Calculated properties

According to ωB97X-D3(BJ), gaseous HfCp2F⁺ (singlet, cation of: bis(cyclopentadienyl)fluorohafnium) has a shortest Hf-C distance (center to ligand) of 2.450 Å, a longest Hf-C distance (center to ligand) of 2.476 Å, a Hf-F distance of 1.912 Å, a Cp-Hf-Cp angle of 135 degrees and a Cp-Hf-F angle of 112 degrees. At the ωB97X-D3(BJ) level, gaseous HfCpH3 (name: (cyclopentadienyl)trihydridohafnium) shows a shortest Hf-C distance (center to ligand) of 2.477 Å, a longest Hf-C distance (center to ligand) of 2.487 Å, a Hf-H distance (center to ligand) of 1.869 Å, a smallest Cp-Hf-H angle of 109 degrees, a largest Cp-Hf-H angle of 110 degrees and a smallest H-Hf-H angle of 109 degrees.